crystal  space group  system  functional  remark  result
SiO$_{2}$(101) (α-cristobalite, single SiOH: 4.9 nm⁻²)  -  F atom (in F4H3N2W; bonded to W) of the adsorbed product of the step O-WF5* + N2H4 → O-WF4(NHNH2)* + HF (earlier: WF6 binds at O-H and loses F as HF), surface concentration Γ = 0.61 nm⁻²  r²SCAN ΔSCF on r²SCAN+rVV10 geometries  not checked against measurements; the product may have lower forms; less sure, as electrons probably drifted into a level that the hole pulls down  F 1s core-electron binding energy shift (ΔCEBE) relative to F bound to W in an isolated WF$_{6}$ molecule -2.20 eV; final-state component ΔE$_{final}$ of the F 1s shift from F bonded to W in WF$_{6}$ gas -0.91 eV
adsorbed HCOOH → adsorbed CHOH + adsorbed O on Ir(111) bearing 2.5 Me-amd ligands per nm²  -  1.61 nm² cell, Me-amd: N,N'-dimethylacetamidinate  r²SCAN+rVV10//rev-vdW-DF2  the same calculation in rev-vdW-DF2 missed its lab check on clean surfaces' barriers; it binds differently on the clean surface; the clean surface's cell may differ in width  transition-state energy relative to that on the clean surface, both referenced to the gas phase -0.06 eV
amorphous In-Ga-Zn oxide (In:Ga:Zn = 1:1:2)  -  In atom (bonded to 5 O; 3.59 Å from the defect) at an O vacancy (charge +2; the missing O was bonded to 1 In and 2 Ga; nearest metals Ga at 1.8 Å, In at 2.4 Å, Ga at 2.7 Å, Ga at 3.2 Å and In at 3.6 Å)  HSE06 on r²SCAN geometries  such values missed their lab check, which had only other elements; a learned potential made the glass  ¹¹⁵In quadrupolar coupling constant C_Q 162 MHz
bare (100)-oriented germanium surface with asymmetric dimers in a primitive (2×2) pattern  -  C atom (in C8H13Pt; bonded to 3 C and Pt) of reacted Pt(MeCp)Me3 (split into C8H13Pt (on Ge) and CH3 (on Ge)), surface concentration Γ = 0.78 nm⁻²  HSE06 ΔSCF on r²SCAN+rVV10 geometries  not checked against measurements; other products may be lower  core-level C 1s binding-energy shift (relative to C bonded to 3 C and Pt in gaseous Pt(MeCp)Me3) -0.75 eV
HfN  Fm-3m  Pd migration by the vacancy mechanism, on N's site, paired with a vacancy of N  optB86b-vdW on r²SCAN geometries  the same calculation in r2SCAN missed its lab check  Q at fixed vacancy concentration 3.31 eV
amorphous mixed oxide of indium, gallium and zinc in the atomic proportions 3:1:2  -  O atom (bonded to 1 In, 1 Ga and 1 Zn; 2.84 Å from the defect) at an O vacancy holding two H (charge +2; as one H on metal and a hydroxyl; the missing O was bonded to 4 In; nearest metals In at 2.1 Å, In at 2.3 Å, In at 2.3 Å, In at 2.6 Å and Ga at 3.5 Å)  HSE06 on r²SCAN geometries  such values missed their lab check; a learned potential made the glass  oxygen-17 quadrupolar coupling C_Q 4.69 MHz
Ga-Zn-O in the amorphous phase (Ga:Zn at. ratio 1:5)  -  O atom (neighbours Zn at 1.96 Å (which has 4 O), Zn at 2.03 Å (4 O), Zn at 2.05 Å (4 O), Zn at 2.10 Å (4 O)), no defects, quench #2, broadening = 1 eV, energy calibrated to expt. ZnO peak  r²SCAN with half a core hole  not checked against measurements; a learned potential made the glass  O K-edge absorption cross section at the 1st of 3 peaks 1.15 Mb; σ$_{abs}$ at O K-edge peak 2 of 3 0.96 Mb; photoabsorption cross-section σ at the 3rd of 3 O K-edge peaks 0.47 Mb
Si (silicon)  Fd$\bar{3}$m, #227  Au on an interstitial site at the Shockley partial with a 90° angle between Burgers vector and dislocation line, Burgers vector 1/6⟨112⟩, line along ⟨110⟩, glide plane (111), core structure: glide set, with the single-period reconstruction, one defect per 15.4 Å of line  r²SCAN  -  nearest-neighbor distance of Au at the dislocation core, charge state +1 2.38 angstrom; Löwdin charge on Au at the dislocation core in charge state +1 0.63 e; distance from the dislocation core center to the most stable site, q = +1 3.3 angstrom; percentage excess in Voronoi volume, in the pristine core, at its preferred site in charge state +1 0.1 %
BN (boron nitride)  F$\bar{4}$3m, #216  Si incorporated on the B sublattice, charge 0, spin 1/2, about C3v symmetry, nucleus: B with 4 N at 1.54 to 1.57 Å, 2.61 Å from the atom with the most spin, mean of 6 alike  HSE06  this charge is never the stable one; the cell is far too small for this state; in a test radical the isotropic part was over 25% off the all-electron value  a$_{iso}$(¹¹B) -0.14 MHz; ¹¹B anisotropic hyperfine constant b (A∥ = a + 2b) 0.60 MHz
surface reaction CH$_{3}$CH$_{2}$I_ads → CH$_{2}$CH$_{2}$I_ads + H_ads on Ru(0001) with 2.0 × 10¹⁴ cm⁻² of preadsorbed CH$_{2}$CHCHCH$_{2}$  -  slab area 1.02 × 10⁻¹⁴ cm² per cell  RPBE//rev-vdW-DF2  not checked against measurements; an adsorbed state may be short-lived  ΔE$_{rxn}$ (species adsorbed separately) 0.46 eV
O-transfer step from adsorbed CCHCHO to the Pt(111) surface, CCHCHO* → CHCHC* + O*  -  -  rev-vdW-DF2  this method missed its lab check  activation barrier relative to the adsorbed reactant 2.01 eV
β-silicon nitride  -  pair made of a Si-on-N antisite and Hf incorporated on the Si sublattice, charge 0, spin 1/2, on the N site with 3 Si at a mean 1.74 Å, about C1 symmetry, nucleus: Si with 3 N at 1.74 to 1.76 Å and 1 Si at 2.35 Å, 2.35 Å from the atom with the most spin  HSE06  the isotropic part lacks core polarization  ²⁹Si HFC A$_{xx}$ (principal value of smallest magnitude) 15.2 MHz; ²⁹Si A-tensor principal component of second-largest magnitude 16.9 MHz; largest-magnitude principal value of the ²⁹Si hyperfine tensor 20.5 MHz
adsorbate-free amorphous InGaZnO$_{4}$  -  etch step *In + *OH + HBr(g) → *In-Br + H2O(g) (HBr turning OH into H2O, with its Br going to In; once the site has reacted with 1 HBr), periodic surface cell, 1.16 nm² in area  rev-vdW-DF2//r²SCAN+rVV10  not checked against measurements; one patch of a glass that a learned potential made; other bonds change too; the path doesn't form the gaseous product; the reference surface relaxed to a lower form  reverse barrier height referenced to the adsorbed products 1.24 eV
N diffusion along the coincidence interface of Ru(0001) with N-terminated TiN(111)  -  matched at 16:13 surface cells, rotated by 13.9°, TiN strained by 0.3% and 0.3%  GGA-PBEsol  the same calculation in r2SCAN missed its lab check; an idealized interface; some host atoms leave their sites in the lowest form  relative energy of interstitial N, referenced to the most stable N state there 0.00 eV
amorphous In-Ga-Zn oxide (In:Ga:Zn = 1:3:2)  -  O atom (bonded to 2 Ga and 1 Zn; 2.97 Å from the defect) at interstitial H (charge -1; as a hydroxyl; nearest metals Ga at 2.4 Å, Ga at 2.7 Å, Ga at 2.7 Å, Zn at 2.7 Å and Zn at 2.7 Å)  LAK on r²SCAN geometries  such values missed their lab check; a learned potential made the glass; metals trap two of the electrons, and in HSE06 such forms are almost never as stable as charge +1; includes a lasting rearrangement of the glass  oxygen-17 quadrupolar coupling C_Q 5.05 MHz
amorphous In-Zn oxide (In:Zn = 5:1)  -  O atom (bonded to 3 In and 1 Zn; 3.84 Å from the defect) at interstitial H (charge -1; as a hydroxyl; nearest metals Zn at 2.2 Å, In at 2.3 Å, In at 2.6 Å, In at 2.8 Å and In at 3.4 Å)  r²SCAN  such values missed their lab check; a learned potential made the glass; it may ionize in a larger cell; metals trap two of the electrons, and in HSE06 such forms are almost never as stable as charge +1  oxygen-17 quadrupolar coupling C_Q -2.76 MHz; EFG asymmetry parameter η 0.23
Rh$_{2}$Si  Pnma, #62  Co$_{2}$Si-type, b < a < c, uniaxial tension along [010], all other stress components relaxed  r²SCAN  past the first instability in r2SCAN  transverse strain ε$_{⊥}$ orthogonal to [100] and the load under an applied tensile strain of 20% -7.1 %
tetragonal (P42/nmc) Hf0.5Zr0.5O2 with Ca on 6.25% of the cation sites and compensating vacancies on 3.12% of the O sites  -  clamped to the polar phase's (001) plane at +2% biaxial strain, in its own lowest orientation, one quasi-random Hf15Zr15Ca2O62 cell  GGA-PBEsol  the same calculation in r2SCAN+rVV10 missed its lab check; the tetragonal cell is distorted, and is tetragonal only on average  energy relative to the polar orthorhombic Pca2_1 film -0.6 meV per formula unit
C substituting for O, with H added, near the a-HfO$_{2}$/a-In$_{3}$GaZn$_{2}$O$_{8}$ interface  -  distance from interface 2 into the amorphous In$_{3}$GaZn$_{2}$O$_{8}$: 6.4 Å  HISS  one site in one model; includes a wider rearrangement of the stack; the passivant doesn't stay bonded at the defect; not checked against measurements  reaction energy of passivation with H$_{2}$ as the atomic reservoir, E$_{F}$ at midgap of amorphous In$_{3}$GaZn$_{2}$O$_{8}$ (negative if exothermic) -2.34 eV
Mg segregant at the N-terminated Ir(111)/TiN(111) coincidence interface  -  1.02 nm² of interface per solute atom, surface cell ratio 16:13, relative rotation 13.9°, residual TiN strain 0.8% / 0.8%  GGA-PBEsol  the same calculation in r2SCAN missed its lab check; an idealized interface, with no sites tried inside the TiN  Rice-Wang ΔW$_{sep}$ per solute, solute retained on the cleaved Ir surface (< 0 embrittling) -0.71 eV
Si-Si scission by F⁻(aq) (Si model cluster: Si(SiH$_{3}$)(OH)$_{2}$-SiH$_{3}$)  -  no added explicit waters, c(etchant) = 1 mol dm⁻³, via an associative pathway  DLPNO-CCSD(T)/CBS//B3LYP-D4 plus ωB97M-V/SMD solvation  this method missed its lab check; with so few waters the separated reactants lie too high, so the etchant seems too reactive  Gibbs energy change ΔG for forming the prereaction complex from the separated reactants at 25 °C -40.3 kJ mol⁻¹; Gibbs free energy of the first transition state (Si-F bond formation) relative to the separated reactants at 25 °C -20.8 kJ mol⁻¹; free-energy difference at 25 °C (first intermediate, an adduct, minus separated reactants) -52.6 kJ mol⁻¹; ΔG‡ of TS2 (Si–Si scission, 25 °C) measured from the separated reactants -48.2 kJ mol⁻¹; Gibbs free energy of the second intermediate (bond cleaved, new group on the central atom) relative to the separated reactants at 25 °C -57.6 kJ mol⁻¹; G(TS3, H transfer) − G(isolated reactants) at 25 °C -52.2 kJ mol⁻¹
the aqueous cleavage of the Ti-O bond of Ti(OH)3-OTi(OH)3 (a cluster model of TiO2) by F⁻  -  2 further explicit waters, etchant at 1 mol/L, a path on which the metal first binds the new group  PBE0-D3(BJ)/SMD//B3LYP-D4  this method missed its lab check; includes the metal's uptake of water; the metal may hold too few waters; forms with a further bridge, which can be much lower, were left out  Gibbs energy change ΔG for forming the prereaction complex from the separated reactants at 25 °C -17.3 kJ mol⁻¹; Gibbs free energy of the first transition state (Ti-F bond formation) relative to the separated reactants at 25 °C 2.8 kJ mol⁻¹; G(intermediate) − G(separated reactants) at 25 °C (bond intact, new non-aqua ligand on the metal) -27.6 kJ mol⁻¹; ΔG‡(TS2) with respect to the separated reactants for Ti–O bond scission at 25 °C 10.2 kJ mol⁻¹; free energy of the product complex with respect to the isolated reactants at 25 °C -1.7 kJ mol⁻¹
the reaction Ni(PF3)4* → Ni(PF3)3* + PF3* on Ni/Si-terminated NiSi(111) precovered with 5.2 Cl per nm²  -  1.54 nm² cell  harmonic transition-state theory on optB88-vdW//rev-vdW-DF2  the same calculation in rev-vdW-DF2 missed its lab check on clean surfaces' barriers; the barrier may be too high, as the path starts above the reactants' lowest state; the layer rearranges into a higher form than its reference, and a lower one may exist; the search may have missed a lower arrangement of the layer; may be too fast, as any rise to the separated fragments isn't counted  log10 of the forward rate coefficient in s⁻¹ at 200 °C -1.7; log10 of the forward rate coefficient in s⁻¹ at 300 °C 1.2; log10 of the forward rate coefficient in s⁻¹ at 400 °C 3.1; log10 of the reactive sticking probability at 300 °C, assuming no blocking by the layer -9.8
β-ZrF4(100)  -  ligand transfer F* + AlCl(CH3)2 → CH3* + AlFCl(CH3), which hands CH3 to a top Zr atom (originally bonded to 6 F; already with 2 CH3 in place of as many F), 1.54 nm² cell  HSE06-D3(BJ)//r²SCAN+rVV10  r2SCAN+rVV10 missed its lab check on barriers; a higher saddle may lie on the way; a lower path may exist; the barrier may be largely the molecule's release from another site; the saddle may be that of another motion  energy of the transition state relative to the isolated reactants 0.62 eV